compound	case	method	remark	result
surface reaction Al(C2H5)3_ads → Al(C2H5)2_ads + C2H5_ads on RuAl(100), Al termination	-	rev-vdW-DF2	this method missed its lab check	activation barrier from the adsorbed reactant 0.79 eV; energy of the transition state relative to the gas-phase reactant -0.90 eV
reaction Ta(N(CH3)2)(NH3)* → Ta(HN(CH3)2)(NH2)* on N-terminated ε-TaN(10-11)	-	optB88-vdW//rev-vdW-DF2	the same calculation in rev-vdW-DF2 missed its lab check	activation barrier from the adsorbed reactant 0.94 eV
surface reaction Al(CH3O)(CH3)2_ads → Al(CH3)2_ads + CH3O_ads on Al3Ta(110), Al termination	-	optB88-vdW//rev-vdW-DF2	the same calculation in rev-vdW-DF2 missed its lab check	activation barrier from the adsorbed reactant 0.78 eV; energy of the transition state relative to the gas-phase reactant -1.21 eV
the reaction CH3CH* → CH2CH* + H* on Co/Si-terminated CoSi2(110)	-	r²SCAN+rVV10//rev-vdW-DF2	the same calculation in rev-vdW-DF2 missed its lab check	activation barrier from the adsorbed reactant 0.44 eV
CH3CH(CH2)OH* → CH3C(CH2)OH* + H* on Ni(111)	-	RPBE//rev-vdW-DF2	-	activation barrier from the adsorbed reactant 0.64 eV
reaction AlFI(a) → AlI(a) + F(a) on Al-terminated γ-TiAl(110)	-	RPBE//rev-vdW-DF2	-	activation barrier from the adsorbed reactant 0.49 eV
scission of CH4* into CH3* and H* on the (100) face of the δ phase of Ni2Si terminated by Ni (axes b < a < c)	-	RPBE//rev-vdW-DF2	-	activation barrier from the adsorbed reactant 0.91 eV; energy of the transition state relative to the gas-phase reactant 1.00 eV
*SiClI → *SiI + *Cl on NiSi2(111) (Si-terminated)	-	RPBE//rev-vdW-DF2	-	activation barrier from the adsorbed reactant 0.20 eV
Ti(NH)Br3(a) → Ti(NH)Br2(a) + Br(a) on TiN(100)-N/Ti	-	rev-vdW-DF2	this method missed its lab check	activation barrier from the adsorbed reactant 0.65 eV
the reaction CNH2* → NH2* + C* on Ru(0001)	-	optB88-vdW//rev-vdW-DF2	the same calculation in rev-vdW-DF2 missed its lab check	activation barrier from the adsorbed reactant 1.35 eV
reaction Ir(EtCp)(CO)2* → Ir(cyclo[C(CHCH3)CHCHCHCH])(CO)2* + H* on Ir(111)	-	r²SCAN+rVV10//rev-vdW-DF2	the same calculation in rev-vdW-DF2 missed its lab check	activation barrier from the adsorbed reactant 0.61 eV; energy of the transition state relative to the gas-phase reactant -3.60 eV
decomposition of Ir(PF3)* to Ir* + PF3* over silicon-terminated IrSi(011) (indexed with b < a < c)	-	RPBE//rev-vdW-DF2	-	activation barrier from the adsorbed reactant 2.06 eV
dissociation of adsorbed PO into adsorbed O and P on Al-terminated Al3Ti(110)	-	r²SCAN+rVV10//rev-vdW-DF2	the same calculation in rev-vdW-DF2 missed its lab check; the saddle is mainly another motion than the bond's breaking	activation barrier from the adsorbed reactant 0.11 eV
CH2CCHCH* → CH2CCHC* + H* on Rh(111)	-	optB88-vdW//rev-vdW-DF2	the same calculation in rev-vdW-DF2 missed its lab check	activation barrier from the adsorbed reactant 0.58 eV
the reaction Al(iPr-amd)(CH3)* → Al(iPr-amd)* + CH3* on Al/Ni-terminated NiAl(110)	iPr-amd: N,N'-diisopropylacetamidinate	RPBE//rev-vdW-DF2	-	activation barrier from the adsorbed reactant 0.44 eV
reaction cyclo[C(CH2CH3)(SiCl)CHCHCHCH]* → (EtCp)* + SiCl* on Ni/Si-terminated NiSi(010) (axes b < a < c)	-	RPBE//rev-vdW-DF2	-	activation barrier from the adsorbed reactant 0.75 eV
the reaction CH2N* → CH2* + N* on Si-terminated C49-TiSi2(021) (axes a < c < b)	-	rev-vdW-DF2	this method missed its lab check	activation barrier from the adsorbed reactant 0.88 eV
the reaction AlClI3* → AlI3* + Cl* on Al/Rh-terminated RhAl(110)	-	optB88-vdW//rev-vdW-DF2	the same calculation in rev-vdW-DF2 missed its lab check; only an estimate, as no saddle converged; further bonds break past the saddle	activation barrier from the adsorbed reactant 0.62 eV
splitting of CH2NH2* into co-products CH2* and NH2* on the (0001) face of cobalt	-	optB88-vdW//rev-vdW-DF2	the same calculation in rev-vdW-DF2 missed its lab check	activation barrier from the adsorbed reactant 0.93 eV
PtF3* ⟶ PtF2* + F* at the Si-terminated (011) facet of PtSi (lattice constants b < a < c)	-	r²SCAN+rVV10//rev-vdW-DF2	the same calculation in rev-vdW-DF2 missed its lab check	activation barrier from the adsorbed reactant 0.03 eV
the reaction AlH2(dmap)* → AlH(dmap)* + H* on Cu(111)	dmap: 1-dimethylamino-2-propoxide	r²SCAN+rVV10//rev-vdW-DF2	the same calculation in rev-vdW-DF2 missed its lab check	activation barrier from the adsorbed reactant 0.00 eV; energy of the transition state relative to the gas-phase reactant -2.12 eV
loss of CH3 from AlH(CH3)2* to give AlH(CH3)* + CH3* on Al-terminated θ-CuAl2(001) already covered by 6.8 CH3 per nm²	1.46 nm² of surface per periodic cell	rev-vdW-DF2	this method missed its lab check on clean surfaces' barriers; the surface itself rearranges; the layer rearranges into a higher form than its reference, and a lower one may exist; the saddle has no imaginary mode on a rigid slab	activation barrier from the adsorbed reactant 0.55 eV; reverse activation barrier from the separately adsorbed products 0.36 eV
SiF2CH3(ads) → CH3(ads) + SiF2(ads) on Si-terminated t-WSi2(112)	-	rev-vdW-DF2	this method missed its lab check; only an estimate, as no saddle converged	activation barrier from the adsorbed reactant 0.90 eV
acetylacetonate detachment step Al(C5H7O2)I* → AlI* + C5H7O2* on Al3Sc(111) (Al/Sc-terminated)	acac: acetylacetonate	r²SCAN+rVV10//rev-vdW-DF2	the same calculation in rev-vdW-DF2 missed its lab check; DFT didn't follow the whole path	activation barrier from the adsorbed reactant 1.22 eV